r2SCAN meta-GGA run on Ga₃IrTi₂ in P6₃/mmc finished: absolute value of the spin moment μS at the Ti site (SOC included) = 0.48 μ_B